Relaxed structures from a DFT study of CH2CH2I adsorbed on Ir(111) precovered with 1.9 (Cp) per nm²

They can include metastable forms and reference structures, such as a clean host or a free molecule. Learned potentials proposed many of the starting structures, and made any amorphous part.

A slab (C15H15Ir150), relaxed in rev-vdW-DF2 with the first 100 atoms held:
180
Lattice="13.643 0 0 -6.8215 11.8152 0 0 0 30" pbc="T T F"
Ir 1.364 0.788 6
Ir 4.093 0.788 6
Ir 6.821 0.788 6
Ir 9.55 0.788 6
Ir 12.279 0.788 6
Ir 0 3.151 6
Ir 2.729 3.151 6
Ir 5.457 3.151 6
Ir 8.186 3.151 6
Ir 10.914 3.151 6
Ir -1.364 5.514 6
Ir 1.364 5.514 6
Ir 4.093 5.514 6
Ir 6.822 5.514 6
Ir 9.55 5.514 6
Ir -2.729 7.877 6
Ir 0 7.877 6
Ir 2.729 7.877 6
Ir 5.457 7.877 6
Ir 8.186 7.877 6
Ir -4.093 10.24 6
Ir -1.364 10.24 6
Ir 1.364 10.24 6
Ir 4.093 10.24 6
Ir 6.822 10.24 6
Ir 0 0 8.228
Ir 2.729 0 8.228
Ir 5.457 0 8.228
Ir 8.186 0 8.228
Ir 10.914 0 8.228
Ir -1.364 2.363 8.228
Ir 1.364 2.363 8.228
Ir 4.093 2.363 8.228
Ir 6.822 2.363 8.228
Ir 9.55 2.363 8.228
Ir -2.729 4.726 8.228
Ir 0 4.726 8.228
Ir 2.729 4.726 8.228
Ir 5.457 4.726 8.228
Ir 8.186 4.726 8.228
Ir -4.093 7.089 8.228
Ir -1.364 7.089 8.228
Ir 1.364 7.089 8.228
Ir 4.093 7.089 8.228
Ir 6.821 7.089 8.228
Ir -5.457 9.452 8.228
Ir -2.729 9.452 8.228
Ir 0 9.452 8.228
Ir 2.729 9.452 8.228
Ir 5.457 9.452 8.228
Ir 0 1.575 10.456
Ir 2.729 1.575 10.456
Ir 5.457 1.575 10.456
Ir 8.186 1.575 10.456
Ir 10.914 1.575 10.456
Ir -1.364 3.938 10.456
Ir 1.364 3.938 10.456
Ir 4.093 3.938 10.456
Ir 6.822 3.938 10.456
Ir 9.55 3.938 10.456
Ir -2.729 6.301 10.456
Ir 0 6.301 10.456
Ir 2.729 6.301 10.456
Ir 5.457 6.301 10.456
Ir 8.186 6.301 10.456
Ir -4.093 8.665 10.456
Ir -1.364 8.665 10.456
Ir 1.364 8.665 10.456
Ir 4.093 8.665 10.456
Ir 6.821 8.665 10.456
Ir -5.457 11.027 10.456
Ir -2.729 11.027 10.456
Ir 0 11.027 10.456
Ir 2.729 11.027 10.456
Ir 5.457 11.027 10.456
Ir 1.364 0.788 12.684
Ir 4.093 0.788 12.684
Ir 6.821 0.788 12.684
Ir 9.55 0.788 12.684
Ir 12.279 0.788 12.684
Ir 0 3.151 12.684
Ir 2.729 3.151 12.684
Ir 5.457 3.151 12.684
Ir 8.186 3.151 12.684
Ir 10.914 3.151 12.684
Ir -1.364 5.514 12.684
Ir 1.364 5.514 12.684
Ir 4.093 5.514 12.684
Ir 6.822 5.514 12.684
Ir 9.55 5.514 12.684
Ir -2.729 7.877 12.684
Ir 0 7.877 12.684
Ir 2.729 7.877 12.684
Ir 5.457 7.877 12.684
Ir 8.186 7.877 12.684
Ir -4.093 10.24 12.684
Ir -1.364 10.24 12.684
Ir 1.364 10.24 12.684
Ir 4.093 10.24 12.684
Ir 6.822 10.24 12.684
Ir 0.018 -0.001 14.917
Ir 5.457 0.008 14.904
Ir 8.19 0.02 14.91
Ir 10.917 0.004 14.891
Ir -1.362 2.372 14.903
Ir 1.371 2.376 14.914
Ir 4.098 2.363 14.901
Ir 6.826 2.367 14.912
Ir 9.538 2.36 14.903
Ir -2.724 4.724 14.904
Ir 0.005 4.727 14.912
Ir 2.716 4.718 14.911
Ir 5.477 4.722 14.918
Ir 8.175 4.721 14.909
Ir -4.087 7.104 14.915
Ir -1.35 7.085 14.909
Ir 1.353 7.077 14.904
Ir 4.094 7.086 14.896
Ir 6.831 7.092 14.897
Ir -2.745 9.445 14.91
Ir -5.451 9.454 14.914
Ir -0.002 9.451 14.892
Ir 2.73 9.451 14.893
Ir 5.471 9.451 14.898
Ir -4.103 11.806 14.909
Ir 9.573 3.95 17.046
Ir 2.762 6.329 17.046
Ir -0.006 1.56 17.057
Ir 2.74 1.584 17.068
Ir 5.435 1.562 17.146
Ir 10.921 1.558 17.068
Ir 4.081 3.949 17.052
Ir -2.741 6.308 17.052
Ir 5.446 6.318 17.074
Ir 8.188 6.29 17.055
Ir -1.342 8.676 17.067
Ir 1.37 8.687 17.074
Ir 4.085 8.664 17.077
Ir 6.793 8.651 17.143
Ir -2.701 11.038 17.054
Ir 0.004 10.99 17.054
Ir 2.746 11.015 17.075
Ir 5.424 11.042 17.054
Ir -1.392 3.922 17.154
Ir 8.204 1.548 17.268
Ir 1.383 3.921 17.277
Ir 6.812 3.965 17.276
Ir -0.004 6.331 17.268
Ir -4.076 8.647 17.278
Ir -5.467 11.052 17.27
C 5.943 1.854 19.193
C -0.875 4.224 19.197
C 7.294 8.939 19.194
C 7.319 1.272 19.27
C 8.291 2.33 19.311
C 6.148 3.334 19.274
C 7.555 3.626 19.313
C 0.506 3.655 19.277
C 1.469 4.722 19.315
C -0.682 5.706 19.273
C 0.722 6.011 19.311
C 8.675 8.37 19.276
C -4.005 9.437 19.316
C 7.485 10.42 19.271
C -4.754 10.726 19.314
H 7.497 0.27 19.663
H 9.285 2.232 19.749
H 0.689 2.658 19.681
H 5.382 3.997 19.68
H -1.456 6.363 19.672
H 1.143 6.919 19.745
H 8.859 7.372 19.677
H 6.706 11.074 19.665
H 5.172 1.413 19.837
H -1.643 3.78 19.843
H 7.983 4.526 19.755
H 2.463 4.64 19.755
H 6.518 8.492 19.826
H -3.01 9.355 19.757
H -4.335 11.631 19.756

A slab (C15H15Ir150), relaxed in rev-vdW-DF2 with the first 100 atoms held:
180
Lattice="13.643 0 0 -6.8215 11.8152 0 0 0 30" pbc="T T F"
Ir 1.364 0.788 6
Ir 4.093 0.788 6
Ir 6.821 0.788 6
Ir 9.55 0.788 6
Ir 12.279 0.788 6
Ir 0 3.151 6
Ir 2.729 3.151 6
Ir 5.457 3.151 6
Ir 8.186 3.151 6
Ir 10.914 3.151 6
Ir -1.364 5.514 6
Ir 1.364 5.514 6
Ir 4.093 5.514 6
Ir 6.822 5.514 6
Ir 9.55 5.514 6
Ir -2.729 7.877 6
Ir 0 7.877 6
Ir 2.729 7.877 6
Ir 5.457 7.877 6
Ir 8.186 7.877 6
Ir -4.093 10.24 6
Ir -1.364 10.24 6
Ir 1.364 10.24 6
Ir 4.093 10.24 6
Ir 6.822 10.24 6
Ir 0 0 8.228
Ir 2.729 0 8.228
Ir 5.457 0 8.228
Ir 8.186 0 8.228
Ir 10.914 0 8.228
Ir -1.364 2.363 8.228
Ir 1.364 2.363 8.228
Ir 4.093 2.363 8.228
Ir 6.822 2.363 8.228
Ir 9.55 2.363 8.228
Ir -2.729 4.726 8.228
Ir 0 4.726 8.228
Ir 2.729 4.726 8.228
Ir 5.457 4.726 8.228
Ir 8.186 4.726 8.228
Ir -4.093 7.089 8.228
Ir -1.364 7.089 8.228
Ir 1.364 7.089 8.228
Ir 4.093 7.089 8.228
Ir 6.821 7.089 8.228
Ir -5.457 9.452 8.228
Ir -2.729 9.452 8.228
Ir 0 9.452 8.228
Ir 2.729 9.452 8.228
Ir 5.457 9.452 8.228
Ir 0 1.575 10.456
Ir 2.729 1.575 10.456
Ir 5.457 1.575 10.456
Ir 8.186 1.575 10.456
Ir 10.914 1.575 10.456
Ir -1.364 3.938 10.456
Ir 1.364 3.938 10.456
Ir 4.093 3.938 10.456
Ir 6.822 3.938 10.456
Ir 9.55 3.938 10.456
Ir -2.729 6.301 10.456
Ir 0 6.301 10.456
Ir 2.729 6.301 10.456
Ir 5.457 6.301 10.456
Ir 8.186 6.301 10.456
Ir -4.093 8.665 10.456
Ir -1.364 8.665 10.456
Ir 1.364 8.665 10.456
Ir 4.093 8.665 10.456
Ir 6.821 8.665 10.456
Ir -5.457 11.027 10.456
Ir -2.729 11.027 10.456
Ir 0 11.027 10.456
Ir 2.729 11.027 10.456
Ir 5.457 11.027 10.456
Ir 1.364 0.788 12.684
Ir 4.093 0.788 12.684
Ir 6.821 0.788 12.684
Ir 9.55 0.788 12.684
Ir 12.279 0.788 12.684
Ir 0 3.151 12.684
Ir 2.729 3.151 12.684
Ir 5.457 3.151 12.684
Ir 8.186 3.151 12.684
Ir 10.914 3.151 12.684
Ir -1.364 5.514 12.684
Ir 1.364 5.514 12.684
Ir 4.093 5.514 12.684
Ir 6.822 5.514 12.684
Ir 9.55 5.514 12.684
Ir -2.729 7.877 12.684
Ir 0 7.877 12.684
Ir 2.729 7.877 12.684
Ir 5.457 7.877 12.684
Ir 8.186 7.877 12.684
Ir -4.093 10.24 12.684
Ir -1.364 10.24 12.684
Ir 1.364 10.24 12.684
Ir 4.093 10.24 12.684
Ir 6.822 10.24 12.684
Ir 5.456 0.012 14.91
Ir 8.185 0.011 14.9
Ir 4.106 2.349 14.917
Ir -1.364 2.363 14.893
Ir 1.368 2.363 14.893
Ir 6.821 2.36 14.912
Ir 9.534 2.35 14.912
Ir -2.73 4.728 14.892
Ir 0 4.746 14.912
Ir 2.729 4.734 14.904
Ir 5.461 4.723 14.902
Ir 8.18 4.722 14.905
Ir -4.088 7.107 14.917
Ir -1.353 7.084 14.9
Ir 1.362 7.093 14.912
Ir 4.089 7.087 14.903
Ir 6.825 7.093 14.902
Ir -2.74 9.445 14.91
Ir 0.012 9.447 14.91
Ir 2.712 9.447 14.917
Ir 5.463 9.448 14.904
Ir -5.453 9.451 14.913
Ir -6.801 11.806 14.912
Ir -4.099 11.808 14.899
Ir 4.092 11.813 14.892
Ir -1.376 8.671 17.04
Ir -2.718 11.033 17.044
Ir -0.003 11.015 17.041
Ir -0.006 1.592 17.078
Ir 2.706 1.592 17.07
Ir 10.929 1.573 17.077
Ir -1.378 3.924 17.081
Ir 1.359 3.904 17.055
Ir 4.068 3.95 17.055
Ir 6.822 3.968 17.147
Ir 9.584 3.95 17.056
Ir -2.73 6.277 17.066
Ir 2.755 6.284 17.148
Ir 5.456 6.3 17.072
Ir 8.19 6.275 17.061
Ir 4.115 8.681 17.057
Ir 6.793 8.65 17.147
Ir 2.753 11.043 17.07
Ir 5.431 11.05 17.053
Ir 5.427 1.574 17.273
Ir 8.215 1.574 17.273
Ir -0.019 6.278 17.271
Ir -4.078 8.638 17.274
Ir 1.375 8.694 17.272
Ir -5.47 11.055 17.27
C 6.825 3.378 19.194
C 2.238 6.582 19.192
C 7.305 8.949 19.194
C 6.073 1.103 19.314
C 7.563 1.099 19.315
C 5.636 2.472 19.271
C 8.008 2.466 19.275
C 0.856 6.015 19.272
C -0.105 7.084 19.313
C 2.049 8.064 19.269
C 0.644 8.372 19.312
C 8.683 8.37 19.273
C -3.991 9.432 19.314
C 7.506 10.43 19.272
C -4.73 10.726 19.313
H 4.681 2.817 19.672
H 8.965 2.803 19.675
H 0.669 5.018 19.675
H 8.86 7.371 19.673
H 2.826 8.718 19.67
H 6.737 11.091 19.674
H 5.498 0.289 19.759
H 8.137 0.281 19.754
H 6.827 4.269 19.834
H 3.009 6.135 19.832
H -1.099 6.996 19.753
H 6.532 8.507 19.834
H -2.999 9.34 19.758
H 0.229 9.277 19.758
H -4.308 11.63 19.752

A slab (C15H15Ir150), relaxed in rev-vdW-DF2 with the first 100 atoms held:
180
Lattice="13.643 0 0 -6.8215 11.8152 0 0 0 30" pbc="T T F"
Ir 1.364 0.788 6
Ir 4.093 0.788 6
Ir 6.821 0.788 6
Ir 9.55 0.788 6
Ir 12.279 0.788 6
Ir 0 3.151 6
Ir 2.729 3.151 6
Ir 5.457 3.151 6
Ir 8.186 3.151 6
Ir 10.914 3.151 6
Ir -1.364 5.514 6
Ir 1.364 5.514 6
Ir 4.093 5.514 6
Ir 6.822 5.514 6
Ir 9.55 5.514 6
Ir -2.729 7.877 6
Ir 0 7.877 6
Ir 2.729 7.877 6
Ir 5.457 7.877 6
Ir 8.186 7.877 6
Ir -4.093 10.24 6
Ir -1.364 10.24 6
Ir 1.364 10.24 6
Ir 4.093 10.24 6
Ir 6.822 10.24 6
Ir 0 0 8.228
Ir 2.729 0 8.228
Ir 5.457 0 8.228
Ir 8.186 0 8.228
Ir 10.914 0 8.228
Ir -1.364 2.363 8.228
Ir 1.364 2.363 8.228
Ir 4.093 2.363 8.228
Ir 6.822 2.363 8.228
Ir 9.55 2.363 8.228
Ir -2.729 4.726 8.228
Ir 0 4.726 8.228
Ir 2.729 4.726 8.228
Ir 5.457 4.726 8.228
Ir 8.186 4.726 8.228
Ir -4.093 7.089 8.228
Ir -1.364 7.089 8.228
Ir 1.364 7.089 8.228
Ir 4.093 7.089 8.228
Ir 6.821 7.089 8.228
Ir -5.457 9.452 8.228
Ir -2.729 9.452 8.228
Ir 0 9.452 8.228
Ir 2.729 9.452 8.228
Ir 5.457 9.452 8.228
Ir 0 1.575 10.456
Ir 2.729 1.575 10.456
Ir 5.457 1.575 10.456
Ir 8.186 1.575 10.456
Ir 10.914 1.575 10.456
Ir -1.364 3.938 10.456
Ir 1.364 3.938 10.456
Ir 4.093 3.938 10.456
Ir 6.822 3.938 10.456
Ir 9.55 3.938 10.456
Ir -2.729 6.301 10.456
Ir 0 6.301 10.456
Ir 2.729 6.301 10.456
Ir 5.457 6.301 10.456
Ir 8.186 6.301 10.456
Ir -4.093 8.665 10.456
Ir -1.364 8.665 10.456
Ir 1.364 8.665 10.456
Ir 4.093 8.665 10.456
Ir 6.821 8.665 10.456
Ir -5.457 11.027 10.456
Ir -2.729 11.027 10.456
Ir 0 11.027 10.456
Ir 2.729 11.027 10.456
Ir 5.457 11.027 10.456
Ir 1.364 0.788 12.684
Ir 4.093 0.788 12.684
Ir 6.821 0.788 12.684
Ir 9.55 0.788 12.684
Ir 12.279 0.788 12.684
Ir 0 3.151 12.684
Ir 2.729 3.151 12.684
Ir 5.457 3.151 12.684
Ir 8.186 3.151 12.684
Ir 10.914 3.151 12.684
Ir -1.364 5.514 12.684
Ir 1.364 5.514 12.684
Ir 4.093 5.514 12.684
Ir 6.822 5.514 12.684
Ir 9.55 5.514 12.684
Ir -2.729 7.877 12.684
Ir 0 7.877 12.684
Ir 2.729 7.877 12.684
Ir 5.457 7.877 12.684
Ir 8.186 7.877 12.684
Ir -4.093 10.24 12.684
Ir -1.364 10.24 12.684
Ir 1.364 10.24 12.684
Ir 4.093 10.24 12.684
Ir 6.822 10.24 12.684
Ir 0.001 0.008 14.903
Ir 2.732 0.019 14.911
Ir 5.46 0.003 14.892
Ir -1.359 2.362 14.901
Ir 1.367 2.365 14.912
Ir 4.081 2.358 14.902
Ir 6.825 2.371 14.904
Ir 9.557 2.377 14.916
Ir 0.02 4.721 14.918
Ir 2.718 4.722 14.91
Ir 5.462 4.725 14.904
Ir 8.191 4.726 14.913
Ir 10.902 4.717 14.91
Ir -1.362 7.086 14.895
Ir 1.372 7.099 14.9
Ir 4.093 7.102 14.907
Ir 6.836 7.086 14.909
Ir 9.538 7.076 14.903
Ir 0.019 9.441 14.91
Ir 2.733 9.448 14.914
Ir 5.443 9.439 14.918
Ir -2.728 9.451 14.893
Ir 8.184 9.452 14.892
Ir 1.372 11.812 14.903
Ir 4.091 11.809 14.903
Ir 4.115 3.955 17.044
Ir -2.699 6.326 17.047
Ir 2.731 6.29 17.046
Ir 5.448 6.308 17.047
Ir 8.179 1.548 17.057
Ir -0.023 1.562 17.147
Ir 5.466 1.556 17.069
Ir 10.925 1.571 17.072
Ir -1.376 3.946 17.052
Ir -0.023 6.312 17.069
Ir -4.088 8.685 17.075
Ir -1.383 8.659 17.077
Ir 6.841 8.677 17.072
Ir -5.449 10.992 17.056
Ir -2.716 11.016 17.074
Ir -0.032 11.044 17.054
Ir 5.483 11.038 17.063
Ir 2.731 11.056 17.145
Ir 6.793 3.922 17.152
Ir 2.748 1.549 17.268
Ir 9.568 3.916 17.273
Ir 1.355 3.965 17.276
Ir 8.181 6.329 17.268
Ir 1.332 8.665 17.267
Ir 4.119 8.665 17.28
C 0.489 1.855 19.194
C 7.313 4.22 19.195
C 2.731 10.47 19.193
C 1.865 1.274 19.271
C 2.838 2.332 19.311
C 0.694 3.335 19.274
C 2.102 3.628 19.313
C 8.694 3.649 19.273
C 9.658 4.715 19.312
C 7.508 5.702 19.273
C 8.913 6.005 19.311
C 1.965 8.2 19.314
C 3.455 8.187 19.317
C 1.538 9.572 19.269
C 3.909 9.551 19.277
H 2.043 0.272 19.665
H 3.832 2.234 19.748
H 8.876 2.651 19.675
H -0.072 3.997 19.683
H 6.739 6.361 19.676
H 9.336 6.912 19.744
H 0.582 9.922 19.662
H 4.866 9.883 19.684
H -0.284 1.413 19.835
H 6.546 3.775 19.841
H 2.532 4.527 19.755
H 10.652 4.631 19.75
H 1.38 7.392 19.753
H 4.019 7.364 19.758
H 2.737 11.361 19.834

A slab (C15H15Ir150), relaxed in rev-vdW-DF2 with the first 100 atoms held:
180
Lattice="13.643 0 0 -6.8215 11.8152 0 0 0 30" pbc="T T F"
Ir 1.364 0.788 6
Ir 4.093 0.788 6
Ir 6.821 0.788 6
Ir 9.55 0.788 6
Ir 12.279 0.788 6
Ir 0 3.151 6
Ir 2.729 3.151 6
Ir 5.457 3.151 6
Ir 8.186 3.151 6
Ir 10.914 3.151 6
Ir -1.364 5.514 6
Ir 1.364 5.514 6
Ir 4.093 5.514 6
Ir 6.822 5.514 6
Ir 9.55 5.514 6
Ir -2.729 7.877 6
Ir 0 7.877 6
Ir 2.729 7.877 6
Ir 5.457 7.877 6
Ir 8.186 7.877 6
Ir -4.093 10.24 6
Ir -1.364 10.24 6
Ir 1.364 10.24 6
Ir 4.093 10.24 6
Ir 6.822 10.24 6
Ir 0 0 8.228
Ir 2.729 0 8.228
Ir 5.457 0 8.228
Ir 8.186 0 8.228
Ir 10.914 0 8.228
Ir -1.364 2.363 8.228
Ir 1.364 2.363 8.228
Ir 4.093 2.363 8.228
Ir 6.822 2.363 8.228
Ir 9.55 2.363 8.228
Ir -2.729 4.726 8.228
Ir 0 4.726 8.228
Ir 2.729 4.726 8.228
Ir 5.457 4.726 8.228
Ir 8.186 4.726 8.228
Ir -4.093 7.089 8.228
Ir -1.364 7.089 8.228
Ir 1.364 7.089 8.228
Ir 4.093 7.089 8.228
Ir 6.821 7.089 8.228
Ir -5.457 9.452 8.228
Ir -2.729 9.452 8.228
Ir 0 9.452 8.228
Ir 2.729 9.452 8.228
Ir 5.457 9.452 8.228
Ir 0 1.575 10.456
Ir 2.729 1.575 10.456
Ir 5.457 1.575 10.456
Ir 8.186 1.575 10.456
Ir 10.914 1.575 10.456
Ir -1.364 3.938 10.456
Ir 1.364 3.938 10.456
Ir 4.093 3.938 10.456
Ir 6.822 3.938 10.456
Ir 9.55 3.938 10.456
Ir -2.729 6.301 10.456
Ir 0 6.301 10.456
Ir 2.729 6.301 10.456
Ir 5.457 6.301 10.456
Ir 8.186 6.301 10.456
Ir -4.093 8.665 10.456
Ir -1.364 8.665 10.456
Ir 1.364 8.665 10.456
Ir 4.093 8.665 10.456
Ir 6.821 8.665 10.456
Ir -5.457 11.027 10.456
Ir -2.729 11.027 10.456
Ir 0 11.027 10.456
Ir 2.729 11.027 10.456
Ir 5.457 11.027 10.456
Ir 1.364 0.788 12.684
Ir 4.093 0.788 12.684
Ir 6.821 0.788 12.684
Ir 9.55 0.788 12.684
Ir 12.279 0.788 12.684
Ir 0 3.151 12.684
Ir 2.729 3.151 12.684
Ir 5.457 3.151 12.684
Ir 8.186 3.151 12.684
Ir 10.914 3.151 12.684
Ir -1.364 5.514 12.684
Ir 1.364 5.514 12.684
Ir 4.093 5.514 12.684
Ir 6.822 5.514 12.684
Ir 9.55 5.514 12.684
Ir -2.729 7.877 12.684
Ir 0 7.877 12.684
Ir 2.729 7.877 12.684
Ir 5.457 7.877 12.684
Ir 8.186 7.877 12.684
Ir -4.093 10.24 12.684
Ir -1.364 10.24 12.684
Ir 1.364 10.24 12.684
Ir 4.093 10.24 12.684
Ir 6.822 10.24 12.684
Ir 2.727 0.015 14.911
Ir 5.456 0.019 14.903
Ir 8.188 0.003 14.891
Ir -1.359 2.377 14.915
Ir 1.374 2.351 14.915
Ir 4.093 2.361 14.913
Ir 6.812 2.354 14.91
Ir 9.554 2.372 14.903
Ir -2.724 4.725 14.915
Ir -0.013 4.718 14.909
Ir 2.736 4.72 14.903
Ir 5.454 4.722 14.904
Ir 8.192 4.723 14.903
Ir -4.081 7.082 14.909
Ir -1.377 7.075 14.903
Ir 1.366 7.085 14.895
Ir 4.102 7.093 14.897
Ir 6.827 7.104 14.915
Ir 8.17 9.445 14.91
Ir -2.732 9.451 14.894
Ir 0.001 9.452 14.893
Ir 2.741 9.451 14.899
Ir 5.463 9.453 14.915
Ir 4.112 11.813 14.916
Ir 6.813 11.807 14.907
Ir 0.036 6.325 17.047
Ir -2.726 10.989 17.047
Ir 0 1.578 17.07
Ir 8.191 1.559 17.073
Ir 10.909 1.558 17.059
Ir 6.844 3.949 17.052
Ir 1.354 3.951 17.05
Ir 2.719 6.306 17.072
Ir 5.46 6.277 17.058
Ir 8.172 6.307 17.052
Ir 4.062 8.647 17.139
Ir -4.072 8.675 17.066
Ir -1.361 8.69 17.073
Ir 1.354 8.663 17.075
Ir -5.443 11.033 17.051
Ir 0.018 11.015 17.07
Ir 2.694 11.041 17.054
Ir 9.526 3.922 17.155
Ir 4.092 3.97 17.153
Ir 2.707 1.571 17.274
Ir 5.488 1.57 17.267
Ir -1.349 3.921 17.279
Ir -2.734 6.332 17.268
Ir 6.835 8.643 17.279
Ir 5.444 11.048 17.273
C 4.101 3.376 19.198
C 10.039 4.222 19.2
C 4.558 8.929 19.192
C 3.368 1.094 19.313
C 4.858 1.101 19.31
C 2.921 2.46 19.277
C 5.29 2.472 19.273
C 11.423 3.658 19.28
C -1.262 4.73 19.316
C 10.227 5.704 19.274
C -2.013 6.016 19.312
C 5.939 8.362 19.276
C 6.901 9.431 19.32
C 4.747 10.41 19.273
C 6.15 10.719 19.318
H 5.438 0.284 19.741
H 11.609 2.663 19.687
H 1.966 2.796 19.684
H 6.247 2.816 19.666
H 9.45 6.359 19.672
H -1.595 6.925 19.745
H 6.122 7.362 19.673
H 3.966 11.062 19.665
H 2.805 0.272 19.755
H 9.272 3.774 19.843
H 4.097 4.266 19.84
H -0.266 4.655 19.754
H 3.781 8.478 19.822
H 7.894 9.346 19.762
H 6.564 11.624 19.765

A slab (C17H19IIr150), relaxed in rev-vdW-DF2 with the first 100 atoms held:
187
Lattice="13.643 0 0 -6.8215 11.8152 0 0 0 27.5" pbc="T T F"
Ir 1.364 0.788 6
Ir 4.093 0.788 6
Ir 6.821 0.788 6
Ir 9.55 0.788 6
Ir 12.279 0.788 6
Ir 0 3.151 6
Ir 2.729 3.151 6
Ir 5.457 3.151 6
Ir 8.186 3.151 6
Ir 10.914 3.151 6
Ir -1.364 5.514 6
Ir 1.364 5.514 6
Ir 4.093 5.514 6
Ir 6.822 5.514 6
Ir 9.55 5.514 6
Ir -2.729 7.877 6
Ir 0 7.877 6
Ir 2.729 7.877 6
Ir 5.457 7.877 6
Ir 8.186 7.877 6
Ir -4.093 10.24 6
Ir -1.364 10.24 6
Ir 1.364 10.24 6
Ir 4.093 10.24 6
Ir 6.822 10.24 6
Ir 0 0 8.228
Ir 2.729 0 8.228
Ir 5.457 0 8.228
Ir 8.186 0 8.228
Ir 10.914 0 8.228
Ir -1.364 2.363 8.228
Ir 1.364 2.363 8.228
Ir 4.093 2.363 8.228
Ir 6.822 2.363 8.228
Ir 9.55 2.363 8.228
Ir -2.729 4.726 8.228
Ir 0 4.726 8.228
Ir 2.729 4.726 8.228
Ir 5.457 4.726 8.228
Ir 8.186 4.726 8.228
Ir -4.093 7.089 8.228
Ir -1.364 7.089 8.228
Ir 1.364 7.089 8.228
Ir 4.093 7.089 8.228
Ir 6.821 7.089 8.228
Ir -5.457 9.452 8.228
Ir -2.729 9.452 8.228
Ir 0 9.452 8.228
Ir 2.729 9.452 8.228
Ir 5.457 9.452 8.228
Ir 0 1.575 10.456
Ir 2.729 1.575 10.456
Ir 5.457 1.575 10.456
Ir 8.186 1.575 10.456
Ir 10.914 1.575 10.456
Ir -1.364 3.938 10.456
Ir 1.364 3.938 10.456
Ir 4.093 3.938 10.456
Ir 6.822 3.938 10.456
Ir 9.55 3.938 10.456
Ir -2.729 6.301 10.456
Ir 0 6.301 10.456
Ir 2.729 6.301 10.456
Ir 5.457 6.301 10.456
Ir 8.186 6.301 10.456
Ir -4.093 8.665 10.456
Ir -1.364 8.665 10.456
Ir 1.364 8.665 10.456
Ir 4.093 8.665 10.456
Ir 6.821 8.665 10.456
Ir -5.457 11.027 10.456
Ir -2.729 11.027 10.456
Ir 0 11.027 10.456
Ir 2.729 11.027 10.456
Ir 5.457 11.027 10.456
Ir 1.364 0.788 12.684
Ir 4.093 0.788 12.684
Ir 6.821 0.788 12.684
Ir 9.55 0.788 12.684
Ir 12.279 0.788 12.684
Ir 0 3.151 12.684
Ir 2.729 3.151 12.684
Ir 5.457 3.151 12.684
Ir 8.186 3.151 12.684
Ir 10.914 3.151 12.684
Ir -1.364 5.514 12.684
Ir 1.364 5.514 12.684
Ir 4.093 5.514 12.684
Ir 6.822 5.514 12.684
Ir 9.55 5.514 12.684
Ir -2.729 7.877 12.684
Ir 0 7.877 12.684
Ir 2.729 7.877 12.684
Ir 5.457 7.877 12.684
Ir 8.186 7.877 12.684
Ir -4.093 10.24 12.684
Ir -1.364 10.24 12.684
Ir 1.364 10.24 12.684
Ir 4.093 10.24 12.684
Ir 6.822 10.24 12.684
Ir -0.005 0.007 14.902
Ir 10.905 0.006 14.926
Ir 1.356 2.358 14.896
Ir 4.098 2.367 14.899
Ir 6.826 2.374 14.909
Ir 9.565 2.353 14.898
Ir 12.274 2.365 14.91
Ir -2.717 4.722 14.905
Ir -0.018 4.724 14.912
Ir 2.728 4.729 14.909
Ir 5.46 4.715 14.923
Ir 8.181 4.721 14.907
Ir -4.095 7.104 14.912
Ir -1.363 7.098 14.896
Ir 1.363 7.106 14.901
Ir 4.091 7.104 14.905
Ir 6.823 7.091 14.875
Ir -5.444 9.447 14.904
Ir 0 9.438 14.93
Ir 2.727 9.45 14.913
Ir 5.441 9.445 14.911
Ir -2.732 9.455 14.912
Ir -4.076 11.803 14.903
Ir -1.375 11.811 14.913
Ir 1.372 11.807 14.898
Ir 9.531 3.948 17.034
Ir -2.733 6.29 17.047
Ir 2.719 6.287 17.037
Ir -5.479 11.042 17.039
Ir 5.493 11.009 17.038
Ir 0.001 11.068 17.037
Ir 0.03 1.567 17.15
Ir 2.725 1.58 17.057
Ir 5.465 1.577 17.07
Ir 8.18 1.571 17.057
Ir 4.084 3.941 17.132
Ir 1.378 3.951 17.05
Ir -0.013 6.308 17.067
Ir 5.487 6.311 17.06
Ir 8.169 6.298 17.069
Ir -1.374 8.644 17.141
Ir 6.816 8.643 17.064
Ir 2.712 11.039 17.147
Ir 6.841 3.939 17.238
Ir 10.903 1.572 17.271
Ir -1.36 3.978 17.277
Ir -4.127 8.642 17.28
Ir 4.13 8.647 17.286
Ir 1.342 8.654 17.275
Ir -2.726 11.061 17.279
C -0.478 1.89 19.192
C -1.881 8.947 19.193
C 2.738 10.443 19.195
C 11.789 1.309 19.267
C 10.813 2.365 19.312
C -0.685 3.37 19.272
C -2.094 3.661 19.314
C 1.988 8.164 19.312
C 3.477 8.161 19.315
C -3.263 8.381 19.276
C -4.227 9.449 19.311
C 1.553 9.534 19.27
C 3.923 9.529 19.278
C -2.073 10.432 19.273
C -3.479 10.738 19.31
C 7.01 3.888 19.361
H 7.994 4.346 19.587
H 11.621 0.316 19.68
H 7.051 2.834 19.681
H 0.083 4.033 19.675
H 1.415 7.345 19.75
H -3.449 7.386 19.682
H -5.223 9.364 19.746
H 0.609 9.881 19.687
H 4.88 9.853 19.691
H -1.311 11.095 19.686
H 0.29 1.451 19.842
H 9.821 2.269 19.756
I 3.946 3.904 19.796
H -2.522 4.562 19.755
H 4.043 7.341 19.759
H -1.123 8.493 19.846
H -3.895 11.644 19.752
H 5.931 5.71 19.902
H 2.724 11.324 19.851
C 6.007 4.647 20.177
H 6.112 4.521 21.266
